Calculations on monoclinic C6H11I3N2O (P21/c) (at p = 2 GPa) with LDA yield a calculated band gap of 1.8 eV.

With r²SCAN, we obtain for trigonal Mo3V2Nb4 (P-3m1) (biaxial ε∥ = +2%, (0001) plane) a density of states within about 0.2 eV of the Fermi level of 1.014 states/eV per atom and a mean in-plane stress, positive in tension of 4.934 GPa.

With r²SCAN, we obtain for cubic ZnCa2Ge (Fm-3m) (lattice fixed to that of Ca2ZnSn) a bulk modulus of 27 GPa.

With HSE, we obtain for hexagonal Ga2Al2BaO7 (P63/m) (at p = 4.5 GPa) an elastic constant C13 of 100.4 GPa, an elastic constant C33 of 343.0 GPa, an elastic constant C44 of 79.62 GPa, a Poisson's ratio (Hill average) of 0.298, a longitudinal speed of sound in a polycrystal of 7.483 km/s and a transverse speed of sound in a polycrystal of 4.011 km/s.

Calculations on cubic SnAlNb6 (Pm-3) with HSE yield a formation energy of -0.3 eV/atom.

Calculations on Sr2BiSbO4BrCl (Pm) (at 8 GPa) with TPSS yield a calculated band gap of 3.3 eV.

With GGA-PBEsol, we obtain for orthorhombic BiScO4 (Cmmm) (at p = 2 GPa) a volume of 13 Å³/atom.

With r²SCAN, we obtain for monoclinic Al6GaNAs6 (Cm) (+2.4% uniaxial deformation along [100]) a volume of 21 Å³/atom.

With rVV10, we obtain for triclinic C6H10ClNPbS2 (P-1) (remark: doubtful: it relaxed to a cell whose proportions differ from the given one's by over 8%) a bulk modulus of 13 GPa.

Calculations on CoGaAl (P42/mmc) with SevenNet-l3i5 (machine-learned potential) yield an elastic constant C44 of 54.02 GPa, a Poisson's ratio (Hill average) of 0.292, a longitudinal speed of sound in a polycrystal of 6.055 km/s, a transverse speed of sound in a polycrystal of 3.280 km/s and an elastic Debye temperature of 443.6 K.

With r²SCAN, we obtain for rhombohedral PbSnSr8O12 (R-3) (-2% uniaxial deformation along [11-20]) a lattice constant c of 12.16 Å, a density of 5.857 g/cm³, a mean distance to the nearest neighbour of 2.287 Å, a shortest distance from Sr to its first shell of neighbours of 2.474 Å, a longest distance from Sr to its first shell of neighbours of 2.979 Å and a mean transverse strain of 0.574 %.

With r2SCAN+rVV10, we obtain for trigonal ScGe2SbTe5 (P3m1) (at p = 1 GPa) a lattice constant a of 4.178 Å, a lattice constant c of 16.93 Å, a density of 6.165 g/cm³, a mean distance to the nearest neighbour of 2.907 Å, a shortest distance from Sb to its first shell of neighbours of 2.946 Å and a longest distance from Sb to its first shell of neighbours of 3.227 Å.